Calculated properties

HSE06 run on Si-site In near the a-SiO2/a-InGaZnO4 interface, z = 5.8 Å into a-SiO2 (z = 0 at interface 2), bonding neighbors: 4 O (remark: one site in one model; involves a charge at which the stack's own anions bond to each other; not converged with the cell's size; this method missed its lab check) finished: (+2/+1) charge transition level above the VBM of amorphous InGaZnO4 = 1.35 eV, conduction band minimum of amorphous InGaZnO4 minus the (+2/+1) charge transition level = 1.28 eV, (+2/+1) charge transition level above the VBM of amorphous SiO2 = 2.12 eV, conduction band minimum of amorphous SiO2 minus the (+2/+1) charge transition level = 5.35 eV, (+1/-1) charge transition level above the VBM of amorphous InGaZnO4 = 1.52 eV, conduction band minimum of amorphous InGaZnO4 minus the (+1/-1) charge transition level = 1.10 eV
HISS run on O-site N near the a-Al2O3/a-InGaZnO4 interface, a-InGaZnO4 side of interface 2, d = 6.6 Å (remark: one site in one model; a metastable level in HSE06; includes a wider rearrangement of the stack; its depth differs with its charge; the same calculation in HSE06 missed its lab check) finished: (+1/0) charge transition level above the VBM of amorphous InGaZnO4 = 2.46 eV